Simulation summary

We ran HISS on a single oxygen vacancy flanked by 2 N that substitute for 2 O, near the interface of amorphous Al2O3 on amorphous In3GaZn2O8 (0.4 Å from interface 1 on the amorphous In3GaZn2O8 side) (remark: one site in one model; the glass itself may hold the carrier; includes a wider rearrangement of the stack; the same calculation in HSE06 missed its lab check) and found that its transition level above valence band of amorphous In3GaZn2O8 (+1/0) is 2.73 eV.
We ran HISS on near-interfacial V_O defect with one S atom added, a-HfO2 on a-In3GaZn2O8 (0.5 Å from interface 1 on the amorphous In3GaZn2O8 side) (remark: one site in one model; a metastable level in HSE06; the glass itself may hold the carrier; the same calculation in HSE06 missed its lab check) and found that its transition level above valence band of amorphous In3GaZn2O8 (+2/+1) is 2.52 eV and its transition level above valence band of amorphous In3GaZn2O8 (+1/0) is 0.87 eV.